reaction Ni(CO)$_{4}$* → Ni(CO)$_{3}$* + CO* on Al/Ni-terminated NiAl(110) precovered with 2.1 CH$_{3}$CH(CH$_{2}$)CH$_{3}$ per nm², slab cell with a surface area of 0.94 nm²
functional: rev-vdW-DF2
remark: this method missed its lab check on clean surfaces' barriers; no saddle, as the path falls straight to the products; the top lies below the separated reactants or products
energy of the highest point on the proposed path relative to the gas-phase reactant: -1.61 eV

reaction SiH$_{3}$N(CH$_{3}$)$_{2}$* → SiH$_{2}$N(CH$_{3}$)$_{2}$* + H* on Si-terminated NbSi$_{2}$(10$\bar{1}$2) precovered with 3.9 N(CH$_{3}$)$_{2}$ per nm², slab cell with a surface area of 1.53 nm²
functional: r2SCAN+rVV10//rev-vdW-DF2
remark: the same calculation in rev-vdW-DF2 missed its lab check on clean surfaces' barriers; the layer rearranges into a higher form than its reference, and a lower one may exist; getting through the layer probably has a higher barrier; no saddle, as the path falls straight to the products; the top lies below the separated reactants or products
energy of the highest point on the proposed path relative to the gas-phase reactant: -0.56 eV

the reaction MoO2I2* → MoO2I* + I* on Mo(321) precovered with 16.2 B per nm², 1.11 nm² cell
functional: RPBE//rev-vdW-DF2
remark: the search may have missed a lower arrangement of the layer; no saddle was found on the path; the top lies below the separated reactants or products
energy of the highest point on the proposed path relative to the gas-phase reactant: -1.82 eV
coverage-induced shift of the proposed path's energy maximum (vs. clean surface, gas-phase reference): 2.84 eV

the reaction Ru(PhEt)(chd)* → Ru(PhEt)* + chd* on Ru(10-15) precovered with 5.9 NH per nm², 1.69 nm² cell, PhEt: ethylbenzene, chd: 1,3-cyclohexadiene
functional: RPBE//rev-vdW-DF2
remark: the layer rearranges into a higher form than its reference, and a lower one may exist; the search may have missed a lower arrangement of the layer; no saddle, as the path falls straight to the products; the top lies below the separated reactants or products
energy of the highest point on the proposed path relative to the gas-phase reactant: 0.47 eV

the reaction Si2H6* → SiH3SiH2* + H* on Si-terminated CoSi2(111) precovered with 1.8 PF3 per nm², 1.12 nm² cell
functional: r2SCAN+rVV10//rev-vdW-DF2
remark: the same calculation in rev-vdW-DF2 missed its lab check on clean surfaces' barriers; the barrier may be far too high, as the top wasn't joined to the reactant; any barrier to entering the layer is left out; no saddle, as the path falls straight to the products
energy of the highest point on the proposed path relative to the gas-phase reactant: -0.24 eV

Co(CO)$_{3}$(NO)* → Co(CO)$_{2}$(NO)* + CO* over CoSi(100) terminated by Co and Si, CO precoverage 3.4 nm⁻², slab cell with a surface area of 1.17 nm²
functional: RPBE//rev-vdW-DF2
remark: no saddle, as the path falls straight to the products; further bonds break past the saddle
energy of the highest point on the proposed path relative to the gas-phase reactant: 0.17 eV

Al(CH$_{3}$)$_{3}$* → Al(CH$_{3}$)$_{2}$* + CH$_{3}$* on Al$_{3}$Ti(110) with Al termination and a N(CH$_{3}$)$_{2}$ precoverage of 3.6 per nm², slab cell with a surface area of 1.4 nm²
functional: r2SCAN+rVV10//rev-vdW-DF2
remark: the same calculation in rev-vdW-DF2 missed its lab check on clean surfaces' barriers; the layer rearranges into a higher form than its reference, and a lower one may exist; the barrier may be far too high, as the top wasn't joined to the reactant; no saddle, as the path falls straight to the products; further bonds break past the saddle
energy of the highest point on the proposed path relative to the gas-phase reactant: 0.40 eV

Si$_{3}$H$_{8}$* → SiH$_{3}$SiH$_{2}$* + SiH$_{3}$* step on Si-terminated tetragonal-phase WSi$_{2}$(112) at an W pre-coverage of 18.5 nm⁻², slab cell with a surface area of 1.24 nm²
functional: RPBE//rev-vdW-DF2
remark: the layer is metastable; no saddle, as the path falls straight to the products; a reactant or product has no intact minimum; further bonds break past the saddle
energy of the highest point on the proposed path relative to the gas-phase reactant: -5.35 eV

the reaction Rh(C2H4)2(Cp)* → Rh(C2H4)2* + (Cp)* on Rh(211) precovered with 11.2 H per nm², 1.78 nm² cell
functional: RPBE//rev-vdW-DF2
remark: no saddle, as the path falls straight to the products
energy of the highest point on the proposed path relative to the gas-phase reactant: 1.02 eV

the reaction RuF5* → RuF4* + F* on Ru/Si-terminated CsCl-type RuSi(110) precovered with 4.1 I per nm², 0.97 nm² cell
functional: r2SCAN+rVV10//rev-vdW-DF2
remark: the same calculation in rev-vdW-DF2 missed its lab check on clean surfaces' barriers; the layer rearranges into a higher form than its reference, and a lower one may exist; no saddle, as the path falls straight to the products
energy of the highest point on the proposed path relative to the gas-phase reactant: -3.08 eV

reaction Ti(N(CH3)2)2Cl2* → Ti(N(CH3)2)2Cl* + Cl* on Si-terminated C49-TiSi2(021) (axes a < c < b)
functional: RPBE//rev-vdW-DF2
remark: no saddle, as the path falls straight to the products
energy of the highest point on the proposed path relative to the gas-phase reactant: 0.59 eV

reaction Co(CO)$_{4}$* → Co(CO)$_{3}$* + CO* on Al/Co-terminated CoAl(110) precovered with 4.4 CH$_{3}$ per nm², slab cell with a surface area of 0.91 nm²
functional: RPBE//rev-vdW-DF2
remark: the layer rearranges into a higher form than its reference, and a lower one may exist; no saddle, and the path may rise further
energy of the highest point on the proposed path relative to the gas-phase reactant: -1.66 eV